Computed values

Q: What does r2SCAN+rVV10 give for the reaction Ru(tmm)(CO)3 → Ru(tmm)(CO)2* + CO* (Ru(tmm)(CO)3 = tricarbonyl(trimethylenemethane)ruthenium) at a full inhibitor layer of (dimethylamino)trimethylsilane (bound by SiMe3(NMe2) → SiC5H14N* + ½ H2; 2.0 per nm²) on pristine Cu(100) (slab cell with a surface area of 1.01 nm²)?
A: The d(Ru–C) of the reacting pair at the TS is 2.92 Å and the d(C–Cu) of the reacting pair at the TS is 2.98 Å.

Q: What does r2SCAN+rVV10 give for the reaction Ru(tmm)(CO)3 → Ru(tmm)(CO)2* + CO* (Ru(tmm)(CO)3 = tricarbonyl(trimethylenemethane)ruthenium) at a full inhibitor layer of 1,2-ethanedithiol (bound by ethanedithiol → C2H5S2* + ½ H2; 3.4 per nm²) on TiN(100) (clean surface) (slab cell with a surface area of 1.78 nm²) (remark: an unconfirmed saddle; the reference layer relaxed to a lower form)?
A: The d(Ru–C) of the reacting pair at the TS is 2.73 Å and the d(C–Ti) of the reacting pair at the TS is 3.16 Å.

Task: estimate the r2SCAN+rVV10 result for the reaction Ru(tmm)(CO)3 → Ru(tmm)(CO)2* + CO* (Ru(tmm)(CO)3 = tricarbonyl(trimethylenemethane)ruthenium) at a full inhibitor layer of benzenethiol (bound by PhSH → C6H5S* + ½ H2; 1.9 per nm²) on pristine Ru(0001) (slab cell with a surface area of 1.57 nm²) (remark: the inhibitors move aside, over an unknown barrier).
Answer: reacting Ru-C distance at the transition state (shorter of two) 2.20 Å, d_long(Ru-C) of the reacting pairs at the TS 2.75 Å and reacting Ru-Ru distance at the TS 2.65 Å